Task: estimate the PBEsol ΔSCF on r²SCAN+rVV10 geometries result for a surface Cu atom (bonded to 9 Cu, and to C of the adsorbate; 0.2 Å above the adsorbate-free surface's top heavy atom; one of 2 alike) beside intact adsorbed MgCp2 on pristine copper (111) substrate (adsorbed at an areal density of 1.14/nm²) (remark: its lab check passed, but had no case like this; partly dissociated, with a bond stretched by over 18%; at best metastable, as a reacted form is lower).
Answer: Cu 2p3/2 XPS peak position on a Fermi-referenced binding-energy scale calibrated with one measured line 932.57 eV and ΔBE(Cu 2p3/2) vs. the substrate peak -0.24 eV